Task: estimate the HSE06 result for In3GaAl2P6 in P1 (remark: doubtful: it includes the strain energy of another functional's geometry).
Answer: alloy formation enthalpy from the Imm2 parent compounds Ga2AlP3 and In2AlP3 7.085 meV atom⁻¹